Calculated properties

Rb2UO2Se2 [C2/m] / r2SCAN shifted to the HSE06 gap+SOC / calculated absorption threshold measured from the band-gap energy 0.11 eV / optical absorption edge at 10 μm⁻¹ (direct transitions only) 2.37 eV / α at 589 nm (direct transitions only) 1.2 per μm / ideal solar conversion efficiency of a 0.5 micron thick PV cell without phonon-assisted absorption 19.4 %